## AlHgAgTe3 (No. 8)
TM results
remark: doubtful: it includes the strain energy of another functional's geometry
energy of formation: -0.15 eV per atom

## Ga3AlS2Se4 (No. 8)
MACE-MPA-0 (machine-learned potential) results
bulk modulus: 26 GPa

## scheelite WCaO4, +1.5% biaxial strain parallel to (001)
r2SCAN results
lattice constant a: 5.321 Å
lattice constant c: 11.22 Å
density: 6.017 g/cm³
mean distance to the nearest neighbour: 1.897 Å
shortest distance from O to its first shell of neighbours: 1.791 Å
longest distance from O to its first shell of neighbours: 1.791 Å
lab value: unstrained WCaO4 (scheelite, I41/a): a = 5.243, c = 11.376 Å (single crystal, single-crystal X-ray diffraction); unstrained WCaO4 (tetragonal, I41/a): density = 6.12 g/cm³ (293 K, X-ray density)

## Sn2PtS3Se3 (P3m1), +2.4% uniaxial strain along [0001], other dimensions held
rVV10 results
energy relative to the unstrained cell: 1.193 meV/atom
uniaxial stress, positive in tension: 0.667 GPa

## Rb3SeO4F (No. 215)
r2SCAN results
energy of formation: -1.84 eV per atom

## Hg2CuBS4 (No. 82), -0.75% [100] uniaxial strain
r2SCAN results
volume: 19.2 Å³ per atom

## Ga2MgSe4 (No. 166)
rVV10 results
shear modulus (Hill average): 17.60 GPa
Young's modulus (Hill average): 45.46 GPa
elastic constant C11: 78.24 GPa
elastic constant C12: 33.10 GPa
elastic constant C13: 14.89 GPa
elastic constant C33: 55.43 GPa

## GaCo2Fe (No. 225), +0.75% [111] uniaxial strain
CHGNet 0.3.0 (machine-learned potential) results
remark: without LO-TO splitting
top optical phonon: 152 cm⁻¹

## ZnCdGeSe4 (No. 82)
rSCAN results
calculated smallest direct gap: 1.287 eV

## Al4In3P7 (No. 160), +3.6% axial strain along [1-100] at fixed cross-section
LDA results
calculated band gap: 1.16 eV

## InB3N2Sb2 (No. 115)
r²SCAN+SOC results
calculated band gap: 0.00 eV

## Zn2Pd (No. 164)
r2SCAN results
remark: without LO-TO splitting
top optical phonon: 197 cm⁻¹

## TaNb3N4O4 (P1)
PBEsol results
mean electronic relative permittivity: 10.22
long-wavelength refractive index (mean over directions): 3.197

## TiTl2Br6 (No. 12)
HSE06 results
mean distance from the Ti site to its 6 nearest neighbours: 2.505 Å

## ordered Mg0.5Cd0.5S (No. 160), -0.5% [0001] uniaxial strain
PET-OMat-S+D3(BJ) (machine-learned potential) results
volume: 23.6 Å³ per atom

## Zn2CdMgSe2S2 (No. 5), -2.25% biaxial strain parallel to (001), zero out-of-plane strain
MACE-MPA-0 (machine-learned potential) results
lowest optical phonon at the zone centre (negative if imaginary): 59.13 cm⁻¹

## HgCs2ClBr3 (No. 71)
LDA results
volume: 35.4 Å³ per atom

## AlGaBaSe4 (No. 125)
r2SCAN results
hole mass (harmonic mean over directions): 0.658 m_e
highest zone-centre vibration of the computed cell: 396.9 cm⁻¹

## TiHfPb2O6 (No. 146)
PBEsol results
elastic Debye temperature: 232.0 K

## ordered La2Se1.5S1.5 (No. 26)
HISS results
calculated band gap: 1.83 eV

## SnZr2N (No. 166)
PET-MAD-S 1.6 (machine-learned potential) results
bulk modulus: 127 GPa

## Ga4Sc3HfSb4 (No. 107)
PBEsol results
bulk modulus: 74 GPa

## InHg2KSe4 (No. 23), shear strain of +1.5% between the [100] and [010] directions
SCAN results
calculated band gap: 1.60 eV

## Y2Pd2PBiO2 (No. 99)
HSE06 results
density of states within about 0.2 eV of the Fermi level: 0.429 states/eV per atom